H⁺ release from aqueous [Hg(HSO<sub>4</sub>)(H<sub>2</sub>O)<sub>5</sub>]⁺ to form dissolved [Hg(SO<sub>4</sub>)(H<sub>2</sub>O)<sub>5</sub>], ligand, in any protonation state: sulfate by PBE0-D3(BJ)/SMD//B3LYP-D4 with 12 explicit outer waters (remark: the same calculation in ωB97M-V/SMD missed its lab check; the method's mean absolute error on like measurements is 2.2 log units) -> acidity constant pK_a at 25 °C 0.2
the aqueous equilibrium [Sr(HSO4)(H2O)7]⁺ ⇌ [Sr(SO4)(H2O)7] + H⁺, ligand, in any protonation state: sulfate by PBE0-D3(BJ)/SMD//B3LYP-D4 with no outer waters and a literature proton hydration energy (remark: the same calculation in ωB97M-V/SMD missed its lab check; the method's mean absolute error on like measurements is 4.1 log units) -> acidity constant pK_a at 25 °C 2.9